First-principles data

Q: What does harmonic transition-state theory on rev-vdW-DF2 give for CH3CH2CH2CH2* dissociation to CH3CH2CHCH2* + H* at the (110) surface of molybdenum (remark: this method missed its lab check on barriers)?
A: The log10 of the rate constant of the forward reaction in s⁻¹ at 200 °C is 11.6, the log10 of the rate constant of the forward reaction in s⁻¹ at 300 °C is 11.9, the log10 of the rate constant of the forward reaction in s⁻¹ at 400 °C is 12.1 and the common logarithm of the rate constant of the back reaction in s⁻¹ per site, at 300 °C and unit coverages is 6.3.

Task: estimate the harmonic transition-state theory on rev-vdW-DF2 result for the decomposition of the AlF adsorbate to Al and F adatoms on ruthenium (0001) (remark: this method missed its lab check on barriers).
Answer: log10 of the rate constant of the forward reaction in s⁻¹ at 200 °C -6.8, log10 of the rate constant of the forward reaction in s⁻¹ at 300 °C -3.5, log10 of the rate constant of the forward reaction in s⁻¹ at 400 °C -1.1, common logarithm of the rate constant of the back reaction in s⁻¹ per site, at 300 °C and unit coverages 11.2 and log10 of the reactive uptake coefficient per gas-surface collision at T = 300 °C 0.0